DFT results

1. HfNbSiGeO8 (Cm): GGA-PBE atomic volume 12 A^3/atom